Cd3PbS4 (Cmmm) | BLYP | density of electronic states g(E) within roughly 0.2 eV on either side of the Fermi level 0.088 states/eV per atom
2H-tin(IV) sulfide, under uniaxial strain of -2% in the [11-20] direction | SevenNet-l3i5+D3(BJ) (machine-learned potential) | average volume per atom 22.4 Å3/atom
MoReS2Se2 (P3m1, No. 156) | optB88-vdW (remark: doubtful: it includes the strain energy of another functional's geometry) | formation energy -0.54 eV per atom
Ga2InN3 (R3, No. 146), (0001)-plane biaxial strain: -2.4% | PBE | cell length a 5.648 Å | cell length c 16.53 Å | mass density 6.467 g/cc | avg. NN distance r_NN 1.977 Å | shortest bond length from Ga to its first coordination sphere 1.920 Å | longest Ga bond length in the first coordination shell 2.047 Å